Computed values

Crystal; Case; Theory; Remark; Result
amorphous Ga-Zn oxide (Ga:Zn = 1:2); "O atom (bonded to 1 Ga and 2 Zn; 3.53 Å from the defect) at an O vacancy (charge +2; the missing O was bonded to 4 Zn; nearest metals Zn at 2.2 Å, Zn at 2.6 Å, Zn at 2.8 Å, Ga at 3.1 Å and Zn at 3.3 Å)"; LAK on r2SCAN geometries; "such values missed their lab check; a learned potential made the glass; includes a lasting rearrangement of the glass"; C_Q(¹⁷O) 4.23 MHz
amorphous InZnO_x (In/Zn = 1/1); O atom (bonded to 1 In and 3 Zn at 1.99 to 2.18 Å), quenched sample no. 6, free of defects; HSE06 on r2SCAN geometries; "such values missed their lab check; a learned potential made the glass"; C_Q(¹⁷O) 3.52 MHz
amorphous Ga-Zn oxide (Ga:Zn = 1:1); "O atom (bonded to 1 Ga and 2 Zn; 2.74 Å from the defect) at an O vacancy holding one H (charge +1; as H on metal; the missing O was bonded to 2 Ga and 1 Zn; nearest metals Ga at 1.5 Å, Ga at 2.1 Å, Zn at 2.3 Å, Ga at 3.3 Å and Ga at 3.4 Å)"; HSE06 on r2SCAN geometries; "such values missed their lab check; a learned potential made the glass"; C_Q(¹⁷O) -3.05 MHz
amorphous InZnO_x (In/Zn = 1/3); "O atom (bonded to 4 Zn; 3.76 Å from the defect) at an O vacancy holding one H (charge -1; as H on metal; the missing O was bonded to 1 In and 3 Zn; nearest metals In at 1.7 Å, Zn at 1.9 Å, Zn at 2.0 Å, Zn at 2.2 Å and Zn at 3.1 Å)"; LAK on r2SCAN geometries; "such values missed their lab check; a learned potential made the glass; it may ionize in a larger cell; metals trap two of the electrons, and in HSE06 such forms are almost never as stable as charge +1"; C_Q(¹⁷O) 3.71 MHz
amorphous oxide with a metal composition of In:Ga:Zn = 5:1:6; "O atom (bonded to 2 In, 1 Ga and 1 Zn; 2.63 Å from the defect) at interstitial H (charge -1; as a hydroxyl; nearest metals In at 2.6 Å, In at 2.6 Å, In at 2.6 Å, Ga at 2.7 Å and Zn at 2.9 Å)"; DFT-r2SCAN; "such values missed their lab check; a learned potential made the glass; it may ionize in a larger cell; metals trap two of the electrons, and in HSE06 such forms are almost never as stable as charge +1; includes a lasting rearrangement of the glass"; "C_Q(¹⁷O) 3.61 MHz; electric field gradient asymmetry parameter 0.59"
amorphous oxide with a metal composition of In:Ga:Zn = 1:4:1; "O atom (bonded to 1 In, 2 Ga and 1 Zn; 3.30 Å from the defect) at interstitial H (charge +1; as a hydroxyl; nearest metals Zn at 2.4 Å, Ga at 2.6 Å, In at 2.7 Å, Ga at 2.9 Å and Ga at 3.3 Å)"; HSE06 on r2SCAN geometries; "such values missed their lab check; a learned potential made the glass"; C_Q(¹⁷O) 1.86 MHz
amorphous InGaO_x (In/Ga = 2/1); "O atom (bonded to 3 In and 1 Ga; 2.82 Å from the defect) at an O vacancy holding one H (charge -1; as H on metal; the missing O was bonded to 2 In and 1 Ga; nearest metals In at 1.9 Å, In at 2.0 Å, Ga at 2.8 Å, In at 3.4 Å and In at 3.4 Å)"; LAK on r2SCAN geometries; "such values missed their lab check; a learned potential made the glass; it may ionize in a larger cell; metals trap two of the electrons, and in HSE06 such forms are almost never as stable as charge +1; includes a lasting rearrangement of the glass"; C_Q(¹⁷O) 2.64 MHz
amorphous In-Ga oxide (In:Ga = 1:1); "O atom (bonded to 1 In and 2 Ga; 3.40 Å from the defect) at an O vacancy holding two H (charge +2; as one H on metal and a hydroxyl; the missing O was bonded to 3 Ga; nearest metals Ga at 1.9 Å, Ga at 2.0 Å, Ga at 2.4 Å, In at 3.3 Å and Ga at 3.3 Å)"; DFT-r2SCAN; "such values missed their lab check; a learned potential made the glass"; "C_Q(¹⁷O) 5.23 MHz; electric field gradient asymmetry parameter 0.27"
amorphous oxide with a metal composition of In:Ga:Zn = 3:1:2; "O atom (bonded to 1 In and 2 Ga; 2.60 Å from the defect) at interstitial H (charge -1; as a hydroxyl; nearest metals Ga at 2.4 Å, Ga at 2.5 Å, In at 2.6 Å, In at 2.7 Å and Zn at 3.2 Å)"; DFT-r2SCAN; "such values missed their lab check; a learned potential made the glass; it may ionize in a larger cell; metals trap two of the electrons, and in HSE06 such forms are almost never as stable as charge +1"; "C_Q(¹⁷O) 5.78 MHz; electric field gradient asymmetry parameter 0.32"
low-density non-crystalline InGaZnO4 (mass density 5.53 g/cm³); "O atom (bonded to 1 Ga and 3 Zn; 3.76 Å from the defect) at interstitial H (charge +1; as a hydroxyl; nearest metals Ga at 2.3 Å, Zn at 2.4 Å, Zn at 2.5 Å, Zn at 2.5 Å and Ga at 2.9 Å)"; HSE06 on r2SCAN geometries; "such values missed their lab check; a learned potential made the glass"; C_Q(¹⁷O) 2.54 MHz
amorphous oxide with a metal composition of In:Ga:Zn = 3:1:1; "O atom (bonded to 3 In and 1 Zn; 2.70 Å from the defect) at an O vacancy (charge 0; the missing O was bonded to 3 In; nearest metals In at 1.7 Å, In at 1.9 Å, In at 2.0 Å, In at 3.6 Å and Zn at 3.7 Å)"; DFT-r2SCAN; "such values missed their lab check; a learned potential made the glass"; "C_Q(¹⁷O) 4.16 MHz; electric field gradient asymmetry parameter 0.21"
amorphous GaZnO_x (Ga/Zn = 2/1); O atom (bonded to 2 Ga and 1 Zn at 1.85 to 1.88 Å) (the higher in coupling of 2 such), quenched sample no. 8, free of defects; DFT-r2SCAN; "such values missed their lab check; a learned potential made the glass"; "C_Q(¹⁷O) 5.47 MHz; electric field gradient asymmetry parameter 0.43"
amorphous oxide with a metal composition of In:Ga:Zn = 3:2:1; "O atom (neighbours Ga at 1.83 Å (which has 4 O), Zn at 1.94 Å (4 O), In at 2.35 Å (6 O), In at 2.50 Å (6 O); 2.53 Å from the defect) at an O vacancy (charge +2; the missing O was bonded to 2 In and 1 Ga; nearest metals Ga at 2.3 Å, In at 2.5 Å, In at 2.6 Å, Zn at 2.9 Å and In at 3.1 Å)"; LAK on r2SCAN geometries; "such values missed their lab check; a learned potential made the glass"; "C_Q(¹⁷O) -3.31 MHz; electric field gradient asymmetry parameter 0.40"
amorphous oxide with a metal composition of In:Ga:Zn = 2:1:3; "O atom (bonded to 1 In and 2 Zn; to 1 In and 3 Zn without the defect; 3.16 Å from the defect) at an O vacancy holding one H (charge -1; as H on metal; the missing O was bonded to 3 In and 1 Zn; nearest metals In at 2.0 Å, In at 2.1 Å, Zn at 2.4 Å, Zn at 3.2 Å and Zn at 3.2 Å)"; HSE06 on r2SCAN geometries; "such values missed their lab check; a learned potential made the glass; it may ionize in a larger cell; metals trap two of the electrons, and in HSE06 such forms are almost never as stable as charge +1; includes a lasting rearrangement of the glass"; C_Q(¹⁷O) 2.04 MHz
amorphous oxide with a metal composition of In:Ga:Zn = 2:1:1; "O atom (bonded to 1 In, 1 Ga and 1 Zn; 3.88 Å from the defect) at interstitial H (charge +1; as a hydroxyl; nearest metals Ga at 2.4 Å, Ga at 2.6 Å, Ga at 2.8 Å, In at 3.1 Å and Zn at 3.1 Å)"; DFT-r2SCAN; "such values missed their lab check; a learned potential made the glass"; "C_Q(¹⁷O) 4.95 MHz; electric field gradient asymmetry parameter 0.10"
amorphous InZnO_x (In/Zn = 1/5); O atom (bonded to 1 In and 3 Zn at 2.00 to 2.24 Å), quenched sample no. 5, free of defects; HSE06 on r2SCAN geometries; "such values missed their lab check; a learned potential made the glass"; C_Q(¹⁷O) -4.13 MHz